Simulation summary

amorphous Al₂O₃ surface with F at an areal density of 7.2 atoms/nm², C atom (bonded to H, O and 2 C) of intact adsorbed AlMe2(OiPr), coverage 0.90 per nm² by PBEsol ΔSCF on r²SCAN+rVV10 geometries (remark: its lab check passed, but had no case like this; one small patch, and a learned potential made the glass; the surface is metastable, as it has a lower form; a bond of the surface opens) => C 1s binding energy (referenced to the vacuum level of the adsorbate-free surface, calibrated to one measured line) 292.70 eV
(001) facet of monoclinic-phase HfO₂, fluorinated to 7.6 bridging F per nm², C atom (bonded to 3 H and N; one of 6 alike) of intact adsorbed HfCp(NMe2)3, coverage 0.95 per nm² by r²SCAN ΔSCF on r²SCAN+rVV10 geometries (remark: its lab check passed, but had no case like this; one of several forms of this termination; the surface is metastable, as it has a lower form) => C 1s binding energy (referenced to the vacuum level of the adsorbate-free surface, calibrated to one measured line) 290.68 eV